First-principles data

PBEsol run on PbSe, two-dimensional crystal, under an in-plane biaxial strain of +1.2% finished: mean nearest-neighbour (NN) spacing = 2.783 Å, out-of-plane distance between the outermost atoms = 2.838 Å, minimum distance from Pb to its nearest neighbors = 2.783 Å, longest center-to-vertex distance in the Pb coordination polyhedron = 3.097 Å
WC run on TiIn (No. 123) finished: DOS within ~0.2 eV of EF = 0.787 states/eV per atom, average vF = 3.718 10⁵ m/s
r²SCAN run on SrCuMnF6 (P-31c) finished: max. atomic spin moment ms = 4.520 Bohr magnetons
PET-OMAD-S+D3(BJ) (machine-learned potential) run on ZrPtS4 (No. 12), uniaxial [001] strain of -0.8% finished: frequency of the lowest Γ-point optical mode (negative values denote imaginary frequencies) = -98.36 cm⁻¹
PBEsol run on AlB2-type YB2, uniaxial [1-100] strain of -0.75% finished: cell length a = 3.254 Å, c = 3.824 Å, mass density = 5.213 g/cm^3, mean nearest-neighbour (NN) spacing = 2.141 Å, minimum distance from B to its nearest neighbors = 1.871 Å, longest center-to-vertex distance in the B coordination polyhedron = 1.888 Å; vs expt.: unstrained YB2 (AlB2 type, P6/mmm): density = 5.07 g/cm³ (calculated from lattice constants, X-ray density); unstrained YB2 (hexagonal, P6/mmm): a = 3.298, c = 3.843 Å
PBE run on YAlO3 (No. 12) finished: directional harmonic mean hole mass ⟨1/mh*⟩⁻¹ = 2.268 m₀
LDA run on beta-Si3N4 (No. 176), +2.4% (0001) biaxial strain finished: calculated VBM–CBM gap = 4.13 eV; vs expt.: unstrained Si3N4 (amorphous): band gap = 5.0 eV (approximate value)
rVV10 run on HfPtS4 (No. 10) finished: directional harmonic mean hole mass ⟨1/mh*⟩⁻¹ = 0.575 m₀
LDA run on MnNi3 (Pm-3m), +1.6% biaxial strain in the (110) plane finished: average vF = 1.917 10⁵ m/s, spin polarisation of the electronic states near the Fermi level = 18.37 %, max. atomic spin moment ms = 2.773 Bohr magnetons, E_strain = 7.111 meV per atom, mean in-plane stress σ∥ (positive = tensile) = 6.875 GPa; vs expt.: unstrained MnNi3 (Pm-3m): ordered moment = 3.2 μB (for Mn, ordered alloy)
PET-OMat-S (machine-learned potential) run on Na5Sb5P6H2 (Cm), +3% shear strain between [100] and [010] finished: E_strain = 0.761 meV per atom, shear stress τ = 0.338 GPa
rev-vdW-DF2 run on AgC12 (No. 191) (remark: without LO-TO splitting) finished: highest optical phonon frequency at Γ = 1566 cm⁻¹
PBE run on Li2MnAg2Ge3 (No. 224) finished: E_f = 0.07 eV/atom